With optPBE-vdW, we obtain for a V_Pd^{×} center in hexagonal Co2Pd in P-62m, #189 (36-atom simulation cell, Pd-rich chemical potentials) (remark: doubtful: it includes the strain energy of another functional's geometry) a defect formation energy of 1.28 eV. Calculations on a V_P^{×} center in tetragonal In4PAsSb2 in P-4m2, #115 (32-atom supercell, referenced to the pure elements) with r2SCAN yield a defect formation energy of 2.55 eV. With rVV10, we obtain for a V_Te^{×} center (site 2 of 7) in monoclinic Ge2Sb4STe7 in Cm, #8 (42-atom supercell, referenced to the pure elements) a defect formation energy of 1.40 eV. With BEEF-vdW, we obtain for a Zn_Ag^{×} center (next to 12 Ag, 1 Ca and 1 Zn) in triclinic CaAg11Zn in P-1, #2 (26-atom supercell, referenced to the pure elements) (remark: doubtful: it includes the strain energy of another functional's geometry) a defect formation energy of -0.03 eV. Calculations on a V_La^{×} center (site 2 of 2) in monoclinic La3Pt2Si4 in C2/m, #12 (27-atom supercell, referenced to the pure elements) with PET-MAD-S 1.6 (machine-learned potential) yield a defect formation energy of 4.19 eV. With r2SCAN, we obtain for a neutral Hf vacancy (site 1 of 5) in HfSeTe in P1 (30-atom cell, from the pure elements) (remark: doubtful: it includes the strain energy of another functional's geometry) a defect formation energy of 5.10 eV. With r2SCAN, we obtain for a P_As^{×} center (site 1 of 4) in orthorhombic Ga7P3As4 in Imm2, #44 (28-atom supercell, referenced to the pure elements) a defect formation energy of -0.13 eV. With MS-PBEl, we obtain for a V_Fe^{×} center in cubic MgFeIr2 in Fm-3m, #225 (32-atom supercell, referenced to the pure elements) (remark: doubtful: it includes the strain energy of another functional's geometry) a defect formation energy of 3.72 eV. With r2SCAN, we obtain for a V_Co^{×} center (next to 10 Co and 2 Ni) in tetragonal Co8Ni in I4/mmm, #139 (27-atom simulation cell, Co-rich chemical potentials) a defect formation energy of 1.70 eV. With PBEsol, we obtain for a neutral Mg vacancy (next to 4 Ga and 8 Mg) in Mg6GaSn in P4/mmm (32-atom cell, from the pure elements) a defect formation energy of 0.63 eV. Calculations on a V_La^{×} center (next to 2 Pt, 1 Rh and 3 Te) in monoclinic La4RhPtTe2 in P2/m, #10 (32-atom supercell, referenced to the pure elements) with r²SCAN+SOC (remark: doubtful: it includes the strain energy of another functional's geometry) yield a defect formation energy of 3.76 eV. Calculations on a V_Cd^{×} center (next to 2 S and 2 Se) in triclinic Cd3Zn3S4Se2 in P1, #1 (36-atom supercell, referenced to the pure elements) with PBEsol (remark: doubtful) yield a defect formation energy of 3.47 eV. With r²SCAN+D4, we obtain for a Se_Au^{×} center in tetragonal Cs5AuO2Se in P4/mmm, #123 (36-atom supercell, referenced to the pure elements) (remark: doubtful: it includes the strain energy of another functional's geometry) a defect formation energy of 0.18 eV. Calculations on a neutral Rh vacancy in a sheet of Nb2RhS6 (45-atom cell, from the pure elements) with r²SCAN+SOC yield a defect formation energy of 3.16 eV. With r2SCAN, we obtain for a Sr_i^{×} center in orthorhombic Sr4PtPd5P6 in Immm, #71 (32-atom supercell, referenced to the pure elements) a defect formation energy of 3.32 eV. With r²SCAN+D4, we obtain for a neutral As-on-Sb antisite (site 2 of 3) in InGa5AsSb5 in P2 (24-atom cell, from the pure elements) a defect formation energy of -0.18 eV. Calculations on a V_Sr^{×} center (5-fold site) in hexagonal Sr5Al6 in P-6m2, #187 (33-atom simulation cell, Al-rich chemical potentials) with PET-OMAD-S (machine-learned potential) yield a defect formation energy of 1.67 eV. Calculations on a Sc_Zr^{×} center in hexagonal ScZrPd4Ga2 in P-6m2, #187 (32-atom supercell, referenced to the pure elements) with PET-MAD-S 1.6 (machine-learned potential) yield a defect formation energy of -0.37 eV. With r²SCAN+rVV10, we obtain for a V_Se^{×} center in monoclinic Pb4S3Se in P2/m, #10 (32-atom supercell, referenced to the pure elements) a defect formation energy of 2.42 eV. Calculations on a P_i^{×} center in orthorhombic Ga3BP4 in Amm2, #38 (32-atom supercell, referenced to the pure elements) with LDA (remark: doubtful: it includes the strain energy of another functional's geometry) yield a defect formation energy of 0.72 eV. Calculations on an In_Al^{×} center in trigonal InAlAsSb in P3m1, #156 (36-atom supercell, referenced to the pure elements) with HSE06 (remark: doubtful: it includes the strain energy of another functional's geometry) yield a defect formation energy of 0.34 eV. Calculations on a neutral C interstitial in Zr8NO3 in C2/m (36-atom cell, from the pure elements) with HSE06 (remark: doubtful: it includes the strain energy of another functional's geometry) yield a defect formation energy of -1.11 eV. With r2SCAN, we obtain for a neutral Ir-on-Al antisite (site 1 of 3) in La2IrAu3Al4 in P-4m2 (30-atom cell, from the pure elements) a defect formation energy of 1.73 eV. With LDA, we obtain for a V_Se^{×} center (site 3 of 5) in monoclinic Mg2Cd4SSe5 in Pm, #6 (48-atom supercell, referenced to the pure elements) (remark: doubtful: it includes the strain energy of another functional's geometry) a defect formation energy of 3.23 eV. With PBEsol, we obtain for a neutral Al-on-Fe antisite (site 1 of 3) in Fe3ZnAl4 in P4/mmm (32-atom cell, from the pure elements) (remark: doubtful) a defect formation energy of 1.39 eV. With PET-OMAD-S (machine-learned potential), we obtain for a V_Rh^{×} center (site 1 of 3) in tetragonal Sr2Rh4GeSb3 in P-4m2, #115 (30-atom supercell, referenced to the pure elements) a defect formation energy of 0.86 eV. With HSE06, we obtain for a H_i^{×} center in tetragonal CrAl8 in I4/mmm, #139 (27-atom simulation cell, Cr-rich chemical potentials) (remark: doubtful: it includes the strain energy of another functional's geometry) a defect formation energy of 0.95 eV. Calculations on a neutral Se vacancy (site 2 of 8) in ZrSn4S2Se8 in P1 (30-atom cell, from the pure elements) with r²SCAN+D3(BJ) yield a defect formation energy of 1.31 eV. Calculations on a neutral La-on-Ir antisite in LaCoIrGe2 in I-4m2 (25-atom cell, from the pure elements) with N12 (remark: doubtful: it includes the strain energy of another functional's geometry) yield a defect formation energy of 2.77 eV. With MS-B86bl, we obtain for a neutral O interstitial in Ca4Cu in Pm-3m (40-atom cell, Cu-rich) (remark: doubtful: it includes the strain energy of another functional's geometry) a defect formation energy of -4.79 eV. With LDA, we obtain for a P_Ga^{×} center (site 2 of 3) in trigonal In3Ga3P5As in P3m1, #156 (36-atom supercell, referenced to the pure elements) (remark: doubtful: it includes the strain energy of another functional's geometry) a defect formation energy of 2.30 eV. Calculations on an Y_Rh^{×} center in rhombohedral Y2Rh3Au in R-3m, #166 (24-atom supercell, referenced to the pure elements) with r2SCAN yield a defect formation energy of 1.37 eV.